r²SCAN run on Al4CdO7(111) surface in C2/c, outermost layer O, subsurface Cd, Al and O finished: vertical relaxation of surface oxygen (negative towards the centre of the slab) = -1.12 Å
r²SCAN run on AlRh5Sc2B2(210) surface in P4/mbm, outermost layer Sc, subsurface 2 Rh (out of Rh3Al) and Sc and, on the other side, outermost layer Sc, subsurface RhAl (out of Rh3Al) and Sc finished: mean specific surface energy = 2.46 J m-2, mean direction-averaged surface stress (tensile positive) = 1.8 N/m
r2SCAN+rVV10 run on GaNaBr4(100) surface in Pnma, outermost layer 2 Br, subsurface Na, from the bulk band edges finished: EA = 3.17 eV
r²SCAN run on FeSi-type OsSi(110) surface, outermost layer Si, subsurface OsSi, from the bulk band edges finished: EA = 4.75 eV
r²SCAN run on PdMgLaGe2(001) surface in I-4m2, outermost layer half a layer of La, subsurface Ge finished: surface energy = 1.40 J m-2
r2SCAN with HSE06 band edges run on TaLaBa2O6 in P2_1/c, O monovacancy, site 4e at 0.2 0.0 0.27 (remark: further charges may be stable) finished: (+/2+) CTL above the VBM = 3.59 eV, (+/2+) CTL below the CBM = 1.50 eV, (0/+) CTL above the VBM = 4.43 eV, (0/+) CTL below the CBM = 0.66 eV
r2SCAN+rVV10 with HSE06 band edges run on stannite CdCu2SiTe4 in I-42m, F substitutional on Te, in the growth that favours it most finished: formation energy at the VBM for charge state +1 = 1.51 eV, formation energy at the VBM for charge state -1 = 3.44 eV, formation energy at the VBM for charge state -2 = 5.29 eV
r²SCAN run on D024 Pd3Zr, neutral Pd monovacancy, site 6g at 0.5 0 0, Pd-rich finished: E_form = 2.16 eV
r2SCAN with HSE06 band edges run on Sr2YAg5S6 in C2/m, Zr on Y's site (remark: further charges may be stable) finished: unpaired-electron count n_unp at a net charge of +1 = 0.00, unpaired-electron count n_unp at a net charge of 0 = 1
r2SCAN with HSE06 band edges run on InYF6 in Fm-3m, F interstitial finished: (0/+) CTL above the VBM = 0.96 eV, (0/+) CTL below the CBM = 7.33 eV, (−/0) CTL above the VBM = 2.73 eV, (−/0) CTL below the CBM = 5.56 eV
HSE run on brannerite-type V2CdO6, antisite Cd on the vanadium sublattice finished: (−/0) CTL above the VBM = 2.14 eV, (−/0) CTL below the CBM = 1.54 eV, (3−/−) CTL above the VBM = 2.41 eV, (3−/−) CTL below the CBM = 1.28 eV
r2SCAN with HSE06 band edges run on MgAgAs-type SnAuSc, Sn interstitial (remark: further charges may be stable) finished: (+/2+) CTL above the VBM = 0.13 eV, (+/2+) CTL below the CBM = 0.18 eV
r²SCAN run on Ti4C3N in Pm-3m, neutral C monovacancy, C-rich finished: ΔEf without atomic relaxation = 1.48 eV, change in total magnetization = 0.0 Bohr magnetons
r2SCAN+U run on Mg3VO4 in Cmmm, neutral O vacancy, site 4h at 0.24 0 0.5, O-rich finished: change in total magnetization = 0.0 Bohr magnetons
r²SCAN run on Co2N in Pnnm, dilute Si solute (remark: it replaces Co; with a chemical potential of 0.0 eV for the replaced atom) finished: solution energy E_sol (elemental solute reference) = 0.07 eV
r2SCAN+rVV10 run on Sb3O4F in Cc finished: vacuum potential jump across the isolated layer = 2.59 eV, layer thickness d (between outermost atomic centres) = 7.31 Å, d_interlayer (bulk) = 9.99 Å, shortest interlayer contact = 3.23 Å
r²SCAN run on L12 SnPd3(100) surface in Pm-3m, outermost layer 2 Pd, subsurface PdSn finished: workfunction = 4.89 eV
r²SCAN run on monoclinic HfO2 in P21/c, C on O's site next to W on Hf's site (remark: C_O–W_Hf can rearrange into a lower defect) finished: metastable (2+/3+) CTL above the VBM = 1.49 eV, metastable (+/2+) CTL above the VBM = 1.55 eV, metastable (0/+) CTL above the VBM = 1.30 eV
r2SCAN with HSE06 band edges run on Ca2NF in Fd-3m, antisite N on the F sublattice (remark: further charges may be stable) finished: photoluminescence linewidth at 300 K for recombination of a conduction-band electron with the defect in charge state -1 = 0.47 eV
r²SCAN run on Li2TaNbO6 in P4mm finished: cell volume per atom = 12.4 Å3/atom
r2SCAN with HSE06 band edges run on ordered Sr0.75Ca0.25O in Cmmm, O interstitial, in the growth that favours it most finished: formation energy at the VBM for charge state +1 = 1.79 eV, formation energy at the VBM for charge state 0 = 1.63 eV, formation energy at the VBM for charge state -1 = 4.94 eV, formation energy at the VBM for charge state -2 = 7.57 eV
HSE run on hexagonal BN, interstitial S (S_i) diffusion, doubly negative (remark: this method missed its lab check) finished: migration energy barrier Em within the (0 0 1) plane = 1.07 eV
r²SCAN run on Ag4Sc(110) surface in I4/m, outermost layer Ag, subsurface Ag and Sc finished: surface energy = 1.34 J m-2
HSE run on Si2N2O in Cmc2_1, complex formed by an Al substitutional on Si and a N monovacancy (remark: Al_Si–v_N can rearrange into a lower defect) finished: (−/0) CTL above the VBM = 4.18 eV, (−/0) CTL below the CBM = 2.43 eV, (2−/−) CTL above the VBM = 4.74 eV, (2−/−) CTL below the CBM = 1.86 eV